Computed values

Crystal; Case; Theory; Remark; Highest harmonic LVM wavenumber of the defect in a rigid host [cm-1]; avg. Bader charge per atom of that O [e]
water molecule taken up intact or as two OH groups by a loosely packed amorphous InGaZnO4 network of density 4.75 g/cm³; charge 0, as two hydroxyls, with O bonded to Zn at 2.03 Å, Zn at 2.07 Å, In at 2.20 Å, and O bonded to Zn at 1.95 Å, In at 2.19 Å; r2SCAN; a learned potential made the glass; 3532; -1.26